First-principles data

a single Cu adatom on Cu(100) under 3% of biaxial tension by RPBE (remark: the same calculation in r2SCAN+rVV10 missed its lab check on metal adatoms) → adsorption energy from the free atom (negative if bound) -2.551 eV
single Co adatom on one layer of pseudomorphic Nb on Mo(110) by GGA-PBEsol (remark: the same calculation in r2SCAN+rVV10 missed its lab check on metal adatoms; functionals disagree on its spin; the added element's arrangement is assumed) → adsorption energy from the free atom (negative if bound) -5.176 eV
single Co adatom on one layer of pseudomorphic Ag on Ru(0001) by r2SCAN+rVV10 (remark: this method missed its lab check on metal adatoms; the added element's arrangement is assumed) → adsorption energy from the free atom (negative if bound) -2.703 eV
a single Bi adatom on Ag(111) by GGA-PBEsol (remark: the same calculation in r2SCAN+rVV10 missed its lab check on metal adatoms) → adsorption energy from the free atom (negative if bound) -2.800 eV
one adsorbed Mn atom on an Ir(111) substrate by GGA-PBEsol (remark: the same calculation in r2SCAN+rVV10 missed its lab check on metal adatoms) → adsorption energy from the free atom (negative if bound) -4.198 eV
isolated Al adatom on H-terminated Si(100)-(2×1) (one H per dimer atom) by rev-vdW-DF2 (remark: the same calculation in r2SCAN+rVV10 missed its lab check on metal adatoms) → adsorption energy from the free atom (negative if bound) -1.203 eV
a single Mo adatom on Co(0001) with Pb in a quarter of its top layer by r2SCAN+rVV10 (remark: this method missed its lab check on metal adatoms; the adatom is metastable, as it's lower once it enters or rearranges the surface; the added element's arrangement is assumed) → adsorption energy from the free atom (negative if bound) -3.385 eV
a single Mo adatom on one layer of pseudomorphic Ag on W(110) by RPBE (remark: the same calculation in r2SCAN+rVV10 missed its lab check on metal adatoms; the clean slab's structure differs between functionals; the added element's arrangement is assumed) → adsorption energy from the free atom (negative if bound) -1.745 eV
single Cr adatom on one-layer MoS2 by rev-vdW-DF2 (remark: the same calculation in r2SCAN+rVV10 missed its lab check on metal adatoms) → adsorption energy from the free atom (negative if bound) -1.395 eV
a single Au adatom on Au(111) under 1.5% of biaxial compression by r2SCAN+rVV10 (remark: this method missed its lab check on metal adatoms) → adsorption energy from the free atom (negative if bound) -2.866 eV
one adsorbed Si atom on an Ta(110) substrate by RPBE (remark: not checked against measurements) → adsorption energy from the free atom (negative if bound) -5.072 eV
one adsorbed Mo atom on an Rh(100) substrate by RPBE (remark: the same calculation in r2SCAN+rVV10 missed its lab check on metal adatoms) → adsorption energy from the free atom (negative if bound) -5.060 eV
single Rh adatom on bare wurtzite ZnO(10-10) by r2SCAN+rVV10 (remark: this method missed its lab check on metal adatoms) → adsorption energy from the free atom (negative if bound) -2.343 eV
a single Au adatom on bare TiN(100) by r2SCAN+rVV10 (remark: this method missed its lab check on metal adatoms; the program warned about an electronic state) → adsorption energy from the free atom (negative if bound) -2.789 eV
a single Pd adatom on Ni(111) by r2SCAN+rVV10 (remark: this method missed its lab check on metal adatoms) → adsorption energy from the free atom (negative if bound) -3.756 eV
single F atom adsorbed on clean orthorhombic NiSi(010) (Pnma axes, b shortest) by RPBE (remark: not checked against measurements; probably depends on the cell's size; the thin slab distorts; the surface is metastable, as it has a lower form) → adsorption energy from the free atom (negative if bound) -5.132 eV